Al₂AsIn₂Sb₃ in Pmm2, #25 was studied in PET-OMAD-S (machine-learned potential), where its heat of formation equals -0.13 eV/atom.

Within PBEsol, Al₂Co₆Y₃Zr in R3m, #160 is found to have a heat of formation of -0.33 eV/atom.

MnNb in Pm3̄m, #221 was studied in r2SCAN, where its volume per atom equals 14.2 Å³/atom.

Mg₅SSeTe₃ in R3m, #160 (+1.6% uniaxial deformation along [0001]) was studied in PBEsol, where its calculated energy band gap equals 1.50 eV.

GeMnRhTi in F4̄3m, #216 (constrained to the TiMnRhSn lattice) was studied in PET-OMat-S (machine-learned potential), where its minimum optical phonon frequency ω_min at the Γ point (imaginary modes negative) equals 152.8 1/cm.

Experiment gives ZrC (Fm-3m) a formation enthalpy of -1.05 eV/atom (298 K). ZrC in P6/mmm was studied in LDA, where its heat of formation equals -0.18 eV/atom.

W5Cu in Cmmm was studied in HISS, where its volume per atom equals 15.3 Å³/atom.

Within r2SCAN, Ca2ZnO3 in P21/m is found to have a volume per atom of 12.4 Å³/atom.